## rhombohedral Pd8Ga6SnGe [R3]
SG4 results
remark: doubtful: it includes the strain energy of another functional's geometry
energy of mixing from Pd4Ga3Ge and Pd4Ga3Sn in the R3 structure: 0.930 meV/atom